## gas-phase dissociative electron attachment e⁻ + Ca(allyl)2 → Ca(allyl)⁻ + allyl
CCSD(T)//ωB97X-D3(BJ) results
remark: not checked against measurements
Eth (thermochemical, 0 K): 1.65 eV

## gas-phase dissociative ionization e⁻ + SiH2(NEtMe) → SiH(NEtMe) + H⁺ + 2 e⁻
r2SCAN-D4//ωB97X-D3(BJ) results
remark: not checked against measurements
Eth (thermochemical, 0 K): 15.96 eV